First-principles data

When Zn in an interstitial position in ordered Mg₀.₇₅Cd₀.₂₅Te (P4̄3m) (an ordered alloy) is calculated with r2SCAN+rVV10, the Bader charge of the Zn atom (defect charge +2) is 0.56 e and the Bader charge of the Zn atom (defect charge 0) is -0.26 e.